| Crystal | Space group | System | Functional | Remark | Result |
|---|---|---|---|---|---|
| Ca3Cr2Si3O12 | Ia-3d | at 300 K | r²SCAN+U | - | phonon frequency below which 50% of the heat is carried for a grain size of 100 nm 113 cm^-1; phonon frequency below which 90% of the heat is carried for a grain size of 100 nm 264 cm^-1 |
| Li8TaNb7O24 | R3 | Ti on Nb's site, site 9b at 0.17 0.83 0.11, in the growth that favours it most | r²SCAN with HSE06 band edges | further charges may be stable | energy of defect formation with the Fermi level at the gap centre 0.56 eV |
| BiMn2PtO8 | Cmmm | - | DFT (r2SCAN) | - | Curie-Weiss temperature θCW 268 K |
| Fm-3m CoSi2(111) on Fd-3m Si(111) | - | - | r²SCAN+rVV10 | - | interfacial dipole energy 0.49 eV |